DFT results

Cs₂Na₃LiSbAs (Pm, #6) by DFT-LDA → bulk modulus 16 GPa
Sc₂SbSe (R-3m, #166) by HSE06 hybrid DFT → bulk modulus 79 GPa
chalcopyrite silver aluminium diselenide by r2SCAN meta-GGA → bulk modulus 60 GPa
MoNb (Fd-3m) by r2SCAN meta-GGA → bulk modulus 227 GPa
TlKF₂ (R-3m, #166) by DFT (PBEsol) → bulk modulus 36 GPa
Hf6NbCr2In3 (Cmmm) by MACE-MPA-0 (machine-learned potential) → bulk modulus 116 GPa
Ti2GeO (R3m) by HSE06 hybrid DFT → bulk modulus 176 GPa
SnPt₃Ge₂ (P6/mmm, #191) by DFT (PBEsol) → bulk modulus 146 GPa
Cs2AgF5 (P4/mmm) by DFT-LDA → bulk modulus 28 GPa
Cd₂SnGeN₄ (I-4, #82) by B3LYP → bulk modulus 136 GPa
Cd2SrO3 (P-3m1) by PET-OMAD-S (machine-learned potential) → bulk modulus 116 GPa
ZrV₂Al₂ (P4/mbm, #127) by MACE-MPA-0 (machine-learned potential) → bulk modulus 129 GPa
KCaIrH₆ (F-43m, #216) by DFT (PBEsol) → bulk modulus 41 GPa
Sr₂RhAg (P4/mmm, #123) by PET-OMAD-S (machine-learned potential) → bulk modulus 43 GPa
YAu₂ (I4/mmm, #139), on the lattice of HfAu2 by PET-OMAD-S (machine-learned potential) → bulk modulus 192 GPa
CsRbIn₂O₂ (Cm, #8) by DFT (PBEsol) → bulk modulus 24 GPa
GaAl₂B₂N₅ (Imm2, #44) by DFT (PBEsol) → bulk modulus 248 GPa
LaPtSb (F-43m, #216) by r2SCAN meta-GGA → bulk modulus 92 GPa
CdZrZnSn (Pmmm, #47) by PET-MAD-S 1.6 (machine-learned potential) → bulk modulus 87 GPa
Sn₂Ge₄Se₂TeS₃ (Cm, #8) by r2SCAN meta-GGA (remark: doubtful: it relaxed to a cell whose proportions differ from the given one's by over 8%) → bulk modulus 28 GPa
Zr₆Ti₄AgPd (I4/mmm, #139) by PET-MAD-S 1.6 (machine-learned potential) → bulk modulus 90 GPa
KInO₂ (P-3m1, #164) by SevenNet-0 (machine-learned potential) → bulk modulus 84 GPa
NaZnCl₃ (Cmc2₁, #36) by PET-MAD-S 1.6+D3(BJ) (machine-learned potential) → bulk modulus 19 GPa
Ca4Mg2Sb3As (Cm) by PET-MAD-S 1.6 (machine-learned potential) → bulk modulus 38 GPa
Mn6FeCoNi4 (I4/mmm) by PET-OMat-S (machine-learned potential) → bulk modulus 164 GPa
ordered Mg₀.₅Hg₀.₅S (C2/m, #12) by MACE-MPA-0 (machine-learned potential) → bulk modulus 34 GPa
MgGaAlSe₂STe (P1, #1) by DFT (PBEsol) → bulk modulus 36 GPa
Fe₃Ni₂ (C2/m, #12) by EAM (force field) → bulk modulus 146 GPa; vs measured: Fe0.60Ni0.40 (alloy, Fm-3m): bulk modulus 129 GPa (paramagnetic-state modulus)
VZrS₃Te (P3m1, #156) by r²SCAN+D3(BJ) → bulk modulus 33 GPa
In₃GaAsSb₃ (R3m, #160) by PET-OMat-S (machine-learned potential) → bulk modulus 39 GPa
Y₂CoSn₃ (Cm, #8) by PET-OMat-S (machine-learned potential) → bulk modulus 71 GPa
LaAu₄In (F-43m, #216) by DFT (PBEsol) → bulk modulus 117 GPa